First-principles data

At the DLPNO-CCSD(T)/CBS//B3LYP-D4 plus ωB97M-V/SMD solvation level, the aqueous cleavage of the Si-N bond of Si(NH2)2(OH)-NHSiH3 (a cluster model of silicon nitride) by water (no further explicit waters, etchant at 1 mol/L, associative path) (remark: this method missed its lab check; the change with temperature is unreliable; probably overstates the barrier, as another protonated group would leave first; ωB97M-V's Si-N barriers are far below those from measured etch rates) shows a log10 of the Eyring rate constant per bond (s⁻¹) in pure water at 80 °C of -3.1 and a log10 of the Eyring rate constant per bond (s⁻¹) in pure water at 160 °C of -1.0.
At the PBE0-D3(BJ)/SMD//B3LYP-D4 level, water-induced Zn–Te bond scission in aqueous Zn(OH)(H2O)2-TeH (a molecular model of ZnTe) (3 further explicit waters, in pure water, hydrolysis) (remark: this method missed its lab check; the change with temperature is unreliable; the vibrations don't confirm a saddle; the metal has fewer neighbors than in many solids, so may react far more easily than its film; the metal may hold too few waters; ωB97M-V's barriers on metals are below measured ones) shows a log10 of the Eyring rate constant per bond (s⁻¹) in pure water at 80 °C of 5.3 and a log10 of the Eyring rate constant per bond (s⁻¹) in pure water at 160 °C of 5.4.
According to r²SCAN-D4/SMD//B3LYP-D4, the aqueous oxidation of the Ge-Si bond of GeF3-SiH3 (a cluster model of SiGe) by HO2⁻ (3 further explicit waters, etchant at 1 mol/L, multistep oxidation) (remark: this method missed its lab check; the change with temperature is unreliable; another path, with a much lower barrier, may be taken instead; a deeper minimum may come first, from which it would be higher; ωB97M-V's barriers for Ge and SiGe are far above those from measured etch rates) has a per-bond log10 TST rate (rate in s⁻¹) for 1 M etchant at T = 80 °C of 9.5.
According to ωB97M-V/SMD//B3LYP-D4, HF2⁻ attack on a Ga(OH)2(H2O)-NHGa(OH)2(H2O) cluster representing GaN with Ga–N bond rupture in aqueous medium (3 further explicit waters, etchant at 1 mol/L, a path on which the metal first binds the new group) (remark: this method missed its lab check; the change with temperature is unreliable; the metal has fewer neighbors than in many solids, so may react far more easily than its film; the metal may hold too few waters; ωB97M-V's barriers on metals are below measured ones; forms with a further bridge, which can be much lower, were left out) has a per-bond log10 TST rate (rate in s⁻¹) for 1 M etchant at T = 80 °C of 4.3.
According to PBE0-D3(BJ)/SMD//B3LYP-D4, the aqueous cleavage of the Y-O bond of Y(OH)2(H2O)-OY(OH)2(H2O) (a cluster model of Y2O3) by HCl (3 further explicit waters, etchant at 1 mol/L, its parts already together, a path on which the metal first binds the new group) (remark: this method missed its lab check; the change with temperature is unreliable; the metal has fewer neighbors than in many solids, so may react far more easily than its film; the metal may hold too few waters; ωB97M-V's barriers on metals are below measured ones; forms with a further bridge, which can be much lower, were left out) has a log10 of the per-bond transition state theory rate in s⁻¹ at 80 °C with 1 M preformed etchant complex of 6.0.
At the r²SCAN-D4/SMD//B3LYP-D4 level, the wet-etch step in which H2O2, its O-O bond intact, cleaves the Ge-O bond of Ge(OH)3-OH in water (3 further explicit waters, etchant at 1 mol/L, associative path) (remark: this method missed its lab check; the change with temperature is unreliable) shows a per-bond log10 TST rate (rate in s⁻¹) for 1 M etchant at T = 80 °C of 5.6.
At the ωB97M-V/C-PCM//B3LYP-D4 level, the aqueous cleavage of the Si-P bond of SiH2(OH)-PH2 (a cluster model of phosphorus-doped silicon) by HF with H3O⁺ (3 further explicit waters, etchant at 1 mol/L, its parts already together, associative path) (remark: this method missed its lab check; the change with temperature is unreliable) shows a log10 of the per-bond transition state theory rate in s⁻¹ at 80 °C with 1 M preformed etchant complex of 3.1.
According to PBE0-D3(BJ)/SMD//B3LYP-D4, the aqueous cleavage of the Ta-O bond of TaO(OH)2-OTaO(OH)2 (a cluster model of Ta2O5) by HF (4 further explicit waters, etchant at 1 mol/L, a path on which the metal first binds the new group) (remark: this method missed its lab check; the change with temperature is unreliable; the vibrations don't confirm a saddle; the metal has fewer neighbors than in many solids, so may react far more easily than its film; the metal may hold too few waters; ωB97M-V's barriers on metals are below measured ones; forms with a further bridge, which can be much lower, were left out) has a per-bond log10 TST rate (rate in s⁻¹) for 1 M etchant at T = 80 °C of 3.8.